First-principles data

We ran DFT-HSE06 on Pb2Se3Sn(010) (Cmmm) (slab thickness = 9.1 Å) and found that its electron affinity is 3.61 eV.
We ran HISS+SOC on a sheet of PbZnTe2 (P3m1) (1 layer) (remark: doubtful) and found that its electron affinity is 4.36 eV.
We ran optPBE-vdW on AlCu2InTe4(100) (I-42m) (slab thickness = 12.2 Å) and found that its electron affinity is 3.97 eV.
When a (010) film of KLi2Sb (about 14 Å thick (on the ordered crystal's own axes)) is calculated with DFT-HSE06, the electron affinity is 1.72 eV.
We ran HISS on BaO3Pd(11-20) (P6_3mc) (slab thickness = 8.5 Å) and found that its electron affinity is 3.31 eV.
We ran DFT-HSE06 on AsCsK2O4(100) (I-42m) (slab thickness = 9.6 Å) and found that its electron affinity is 1.87 eV.
When AlAsInSb(110) (Pmn2_1) (slab thickness = 15.0 Å) is calculated with DFT-PBEsol, the electron affinity is 4.03 eV.
When the (001) face of NaCuF3 (sodium copper trifluoride) (Pnma) (slab thickness = 10.7 Å) is calculated with HSE12s, the electron affinity is 2.85 eV.
When FrGaSSe(110) (P-1) (slab thickness = 10.6 Å) is calculated with TASK, the electron affinity is 1.10 eV.
When the (10-10) face of LiCl (lithium chloride) (P6_3/mmc) (slab thickness = 12.3 Å) is calculated with HSE12s, the electron affinity is 1.59 eV.
When a sheet of S5Se5Sn3Zr2 (Cm) (thickness 1 layer) is calculated with r2SCAN+D3(BJ), the electron affinity is 5.85 eV.
We ran HISS+SOC on Pb4S5Sn(100) (I4/m) (slab thickness = 9.3 Å) (remark: doubtful: the cells may differ in a second way, such as a distortion that only some of them made, so their differences needn't come from the stated change) and found that its electron affinity is 3.53 eV.
When a (11-20) film of HgS2Zn (thickness t ≈ 8 Å (ordered-cell indices)) is calculated with MS-B86bl, the electron affinity is 4.12 eV.
We ran DFT-HSE06 on the (100) face of PbO2 (lead dioxide) (Pnma) (slab thickness = 8.1 Å) (remark: doubtful: this k-mesh is coarse for a metal) and found that its electron affinity is 7.04 eV.
When the (100) surface of RbNa2NiO2 (I4/mmm) (6.9 Å film) is calculated with DFT-HSE06, the electron affinity is 1.61 eV.
When Ca2SnTe3(11-20) (P-3m1) (slab thickness = 6.7 Å) is calculated with DFT-r2SCAN, the electron affinity is 3.66 eV.
We ran DFT-r2SCAN on AlKO6Ti2(100) (C2/c) (slab thickness = 8.4 Å) and found that its electron affinity is 3.83 eV.
We ran DFT-r2SCAN on the (100) surface of TaIrO4 (C2/m) (17.8 Å film) and found that its electron affinity is 5.47 eV.
When Cu2HgSSe3Si(010) (Cm) (slab thickness = 8.0 Å) is calculated with MS-PBEl, the electron affinity is 4.31 eV.
We ran DFT-PBEsol on Al2AsB2N3(010) (Cm) (slab thickness = 5.3 Å) and found that its electron affinity is 4.01 eV.
When AlBiS2(11-20) (R-3m) (slab thickness = 7.0 Å) is calculated with HISS, the electron affinity is 4.35 eV.
When CdNa2Se4Si(100) (I-4) (slab thickness = 6.7 Å) is calculated with DFT-HSE06, the electron affinity is 3.20 eV.
We ran DFT (LDA) on a sheet of ZnRe2O8 (zinc perrhenate) (P-3m1) (2-layer slab) and found that its electron affinity is 5.11 eV.
When the (11-20) surface of Ba3Se2Po (P-3m1) (9.5 Å film) is calculated with DFT-PBEsol, the electron affinity is 2.31 eV.